When Sr24MnHf3O32 (Pm-3m) is calculated with r2SCAN, the density ρ is 5.17 g/cm³, the energy relative to competing phases is 43 meV per atom and the atomization energy per atom is 5.68 eV atom⁻¹.
When Zr3Sb (Cmcm) is calculated with r2SCAN+rVV10, the density ρ is 7.23 g/cm³, the atomization energy per atom is 5.72 eV atom⁻¹ and the N(EF) is 0.743 per eV per atom.
When Na4P2S6 (sodium hexathiohypodiphosphate) (C2/m, #12) is calculated with r2SCAN, the density ρ is 2.13 g/cm³, the energy relative to competing phases is -51 meV per atom and the atomization energy per atom is 3.41 eV atom⁻¹.
We ran r2SCAN on Y2CdIn (Fm-3m, #225) and found that its density ρ is 6.41 g/cm³, its energy relative to competing phases is -6 meV per atom, its atomization energy per atom is 3.45 eV atom⁻¹ and its N(EF) is 0.77 per eV per atom.
When CuInSe2 (I-42d) is measured, the cohesive energy is 3.239 eV per atom (heat of atomization). When CuInSe2 (chalcopyrite, I-42d) is measured, the density is 5.77 g/cm³. We ran r2SCAN+rVV10 on chalcopyrite copper indium diselenide (I-42d, #122) (spin polarization neglected) and found that its density ρ is 5.77 g/cm³, its atomization energy per atom is 3.57 eV atom⁻¹ and its N(EF) is 0.002 per eV per atom.
When Ti4Co4Ge7 (I4/mmm) is calculated with r2SCAN, the density ρ is 7.55 g/cm³, the energy relative to competing phases is 16 meV per atom, the atomization energy per atom is 4.76 eV atom⁻¹ and the N(EF) is 0.56 per eV per atom.
We ran r2SCAN+rVV10 on Ba2Ni2Si (R-3m) and found that its density ρ is 5.32 g/cm³, its energy relative to competing phases is 21 meV per atom, its atomization energy per atom is 4.17 eV atom⁻¹ and its N(EF) is 0.57 per eV per atom.
When CaPdCu (Imma, #74) is calculated with r2SCAN, the density ρ is 6.58 g/cm³, the energy relative to competing phases is -3 meV per atom, the atomization energy per atom is 3.85 eV atom⁻¹ and the N(EF) is 0.29 per eV per atom.
We ran r2SCAN on SrOs2B2 (I4/mmm) and found that its density ρ is 9.52 g/cm³, its energy relative to competing phases is 4 meV per atom, its atomization energy per atom is 6.35 eV atom⁻¹ and its N(EF) is 0.64 per eV per atom.
When RbC4O3N2H4I (P2_1/c, #14) is calculated with r2SCAN, the density ρ is 2.51 g/cm³, the energy relative to competing phases is 84 meV per atom and the atomization energy per atom is 4.73 eV atom⁻¹.
When RbBiS2 (R-3m) is calculated with r2SCAN+rVV10, the density ρ is 5.26 g/cm³, the energy relative to competing phases is -54 meV per atom and the atomization energy per atom is 3.30 eV atom⁻¹.
Experimentally, BaAg2SiSe4 (I-42m) has a density of 5.631 g/cm³ (tetragonal, calculated from X-ray cell). We ran r2SCAN+rVV10 on BaAg2SiSe4 (I-42m, #121) and found that its density ρ is 5.61 g/cm³, its energy relative to competing phases is -10 meV per atom and its atomization energy per atom is 3.93 eV atom⁻¹.